Computed values

formula, space group, theory, formation energy [eV per atom]
Sc2Zr3N4, P-3m1, DFT (r2SCAN), -1.79